| Compound | System | Functional | Remark | Sphere-projected s population difference for the same atom (defective minus defect-free) |
|---|---|---|---|---|
| amorphous InGaZnO4 | In atom (with a share of the trapped electrons; neighbours O at 2.10, 2.28 and 2.30 Å; nearest metal Zn at 2.63 Å; 2.08 Å from the defect) at an O vacancy holding one H (charge -1; as H on metal; the missing O was bonded to 2 In and 2 Zn; nearest metals Zn at 1.8 Å, Zn at 2.0 Å, In at 2.1 Å, In at 2.6 Å and Zn at 3.8 Å) | DFT-r2SCAN | a learned potential made the glass; it may ionize in a larger cell; metals trap two of the electrons, and in HSE06 such forms are almost never as stable as charge +1 | 0.32 |